Computed values

Calculations on the PdNi3 (110) surface (Pmmm, #47) (d_slab = 6.2 Å) with LDA yield a work function Φ of 5.4 eV.